[DFT (r2SCAN)] WC (tungsten monocarbide) in P-6m2, No. 187, Rh diffusion by exchange with a vacancy, substitutional on the C site, paired with V_C: Q_B(Rh, TS) from Bader charge analysis = -0.53 e, transition-state rhodium magnetic moment = 0 μB, relaxation volume at the saddle point = 14.4 Å^3, closest Rh-C contact in the saddle-point configuration = 2.09 angstrom, closest Rh-W contact in the saddle-point configuration = 2.24 angstrom
[DFT (r2SCAN)] tantalum nitride Ta4N3 in I4/mmm, No. 139, interstitial Rh, defect rock salt, vacancies ordered: Bader charge on Rh = -1.43 e, local magnetic moment on Rh = 0 μB, trace of the relaxation volume tensor = 16.1 Å^3, nearest Rh–Ta separation = 2.33 angstrom
[r²SCAN on r²SCAN+rVV10 geometries] bare Rh(111), surface Rh atom (bonded to H and 9 Rh, and to Si of the adsorbate; 0.1 Å above the adsorbate-free surface's top heavy atom) beside reacted SiH2 (split into SiH (on Rh) and H (on Rh)), coverage 1.01 per nm² (remark: other products may be lower): Bader atomic charge q(Rh) in the electronic ground state = -0.31 e, Bader charge on core-ionised Rh, counting the hole's positive charge = -0.35 e